With PBEsol ΔSCF on r2SCAN+rVV10 geometries, we obtain for a surface Ru atom (bonded to 9 Ru, and to Si of the adsorbate; level with the adsorbate-free surface's top heavy atom; one of 3 alike) beside the adsorbed product of the step SiH2Cl* → SiH2* + Cl* (earlier: SiH2Cl2 dissociates at its bond to Cl) on clean Ru(0001) surface (coverage 0.99 × 10¹⁴ cm⁻²) (remark: its lab check passed, but had no case like this; two H had left the Si atom beforehand, which the equation doesn't show; the product may have lower forms) a core-level Ru 3d5/2 binding energy (from the Fermi level, calibrated to one measured line) of 279.63 eV and a core-level Ru 3d5/2 binding-energy shift (relative to the substrate's own line) of -0.37 eV.